Simulation summary

Calculations on the B–Ca complex (BGa–CaGa) in wurtzite GaN (lowest formation energy configuration for each q) with DD-r²SCAN (remark: not checked against measurements) yield an algebraically smallest eigenvalue of P_ij, the elastic dipole tensor, in the 0 charge state (positive if the crystal expands) of 1.8 eV, a second-largest principal component of the elastic dipole tensor for charge state 0 (positive if the defect expands the lattice) of 2.2 eV and a largest eigenvalue of the defect force-dipole tensor at charge 0 (positive when the defect expands the lattice) of 16.2 eV.

Calculations on Cr at the Sn position (CrSn) in rutile SnO₂ (P4₂/mnm) (charge +1, spin 1/2, about D2h symmetry, nucleus: O with 3 Sn at 2.04 to 2.09 Å, 3.79 Å from the atom with the most spin, mean of 4 alike) with HSE06 hybrid DFT (remark: the ground state is unsure) yield an a_iso(¹⁷O) of -3.27 MHz, a ¹⁷O anisotropic HFCC A_aniso (A∥ = A_iso + 2A_aniso) of -0.78 MHz, a C_Q(¹⁷O) of 6.71 MHz, a η_EFG of 0.17, an integrated spin magnetization in the atom's Voronoi volume of 0.002 electrons and a net p-electron spin within the atom's projector augmented-wave sphere of 0.001 electrons.

With DFT-LDA, we obtain for (La + P)-doped rutile TiO₂ (16-f.u. cell, Ti sites substituted with 1 La and 1 P) (most stable of the configurations tested, unstressed P1 structure, axes as in ideal rutile with a ≤ b) (remark: the same calculation in PBEsol on the r2SCAN+rVV10 structure missed its lab check; the rutile cell is partly reconstructed; the rutile cell can't hold a distortion that may lower it) an electronic dielectric constant along a of 6.39, a high-frequency relative permittivity ε_∞ in the b direction of 6.56 and a high-frequency relative permittivity parallel to the c axis of 7.25.

Calculations on a Ta atom (in C8H24N4Ta; bonded to 4 N, and to 2 O of the surface) of the adsorbed product of the step O-H* + Ta(NMe2)5 → O-Ta(NMe2)4* + HNMe2 on am-Ta₂O₅ with a surface OH concentration of 4.7 per nm² (coverage 0.79 × 10¹⁴ cm⁻²) with HSE06 ΔSCF on r²SCAN+rVV10 geometries (remark: its lab check passed, but had no case like this; one small patch, and a learned potential made the glass; the surface is metastable, as it has a lower form; its calibration, in a metal, may not carry over; the product may have lower forms; less sure for a transition metal in a compound) yield a BE(Ta 4f7/2) relative to E_vac of the surface prior to adsorption (single-line experimental calibration) of 29.38 eV.

Calculations on an B atom inserted into amorphous Zr₄₁Si₁₁N₄₈ (relaxed from the largest voids, site-averaged) with PBEsol on r²SCAN geometries (remark: not checked against measurements; a learned potential made the glass) yield a heat of solution relative to bulk B of 0.33 eV.

Calculations on Se at the O position (SeO) in bixbyite In₂O₃ (net spin moment: 1 μB for charge +3, 0 μB for charge +2, metastable defect configuration for charge +3) with HISS (remark: it has rearranged away from the named sites; one charge is never the lowest (negative U); such values missed their lab check) yield a free-to-bound emission linewidth at 0 K (electron capture in charge state +3) of 0.45 eV.

With HSE06 hybrid DFT, we obtain for the Sc–H complex (Sc_Zr–Hᵢ) in baddeleyite (ZrO₂) (charge -1, spin 1/2, about C1 symmetry, nucleus: Zr with 7 O at 2.09 to 2.26 Å, 3.35 Å from the atom with the most spin) (remark: hardly checked against measurements for such a metal; this charge is never the stable one; the orbital term is left out, and may be large; the isotropic part lacks core polarization) a ⁹¹Zr dipolar hyperfine term T (A∥ = a_iso + 2T) of -5.36 MHz.

With harmonic transition-state theory on rev-vdW-DF2, we obtain for the dissociation of adsorbed SiH₃CH₃ into adsorbed CH₃ and SiH₃ on the Co/Si-terminated CoSi(100) surface bearing 1.9 cyclopentadienyl (Cp) per nm² (A = 1.56 nm²) (remark: this method missed its lab check on clean surfaces' barriers; it may split as it lands) a decadic logarithm of the forward rate coefficient in s⁻¹ at 200 °C of 1.0, a decadic logarithm of the forward rate coefficient in s⁻¹ at 300 °C of 3.0 and a decadic logarithm of the forward rate coefficient in s⁻¹ at 400 °C of 4.3.

Calculations on one adsorbed tin atom on a dimerized Si(100)-(2×1) surface whose dimer atoms each carry a single hydrogen atom (unreacted adsorbed state) with r²SCAN+rVV10 (remark: this method missed its lab check; the intact adatom is only metastable) yield an energy gain on adsorption of an isolated atom, E(slab) + E(free atom) − E(adatom/slab) of 1.04 eV.

With B3LYP-D4/C-PCM, we obtain for the aqueous cleavage of the Si-O bond of SiF3-OAl(OH)2(H2O) (a cluster model of a silicate of Al) by H3PO4 (3 further explicit waters, etchant at 1 mol/L, associative path) (remark: this method missed its lab check; the metal has fewer neighbors than in many solids, so may react far more easily than its film; the metal may hold too few waters; forms with a further bridge, which can be much lower, were left out) a ΔG at 25 °C from the lower to the upper of the two points defining the ωB97M-V barrier of 51.1 kJ mol⁻¹.

Calculations on the fifth transition state in the aqueous cleavage of the Si-Ge bond of SiF3-Ge(SiH3)3 (a cluster model of SiGe) by F⁻ (3 further explicit waters, etchant at 1 mol/L, associative path; at this point: H transfer) with B3LYP-D4/C-PCM yield a Si-Ge bond distance (bond to the leaving group) of 4.807 angstrom and a magnitude of the imaginary vibrational frequency of 1188 cm^-1.

With DFT-LDA, we obtain for non-polar orthorhombic (Pbcn) HfO2 with N on 1.56% of the anion sites and H on 1.56% of the anion sites (Hf₃₂O₆₂NH supercell, cell shape and volume relaxed to zero stress) (remark: not checked against measurements) a relative energy with respect to the ferroelectric Pca2_1 phase of 135.8 meV per formula unit.